{"formula": "CuBF4", "sg": "I-4", "xc": "r2SCAN", "density [g/cm³]": 3.36, "energy above competing phases [meV/atom]": 103, "cohesive energy [eV/atom]": 4.60}
{"formula": "BaHf6Ta2Sb4S24", "sg": "P-1", "xc": "r2SCAN", "energy of formation [eV/atom]": -1.28}
{"formula": "TiMoSb", "sg": "I4/mmm", "case": "(001) slab", "xc": "r2SCAN", "surface energy [J/m2]": 0.52}
{"formula": "Ag23S8Br8Cl", "sg": "Pm", "xc": "r2SCANh", "energy of formation [eV/atom]": -0.27}